crystal  space group  case  method  Bader charge of Zr (ground state) [e]
alpha-Al2O3  R-3c  La on Al's site next to Zr on Al's site, charge +1, atom: Zr with 6 O at 2.01 to 2.09 Å, part of the defect  r²SCAN  2.64